rev-vdW-DF2 run on AgGaInPt (#216) finished: average Fermi velocity = 8.869 10⁵ m/s
DFT (PBE) run on InSb (Pmmn), -2.25% uniaxial strain along [100] (remark: doubtful) finished: average Fermi velocity = 10.28 10⁵ m/s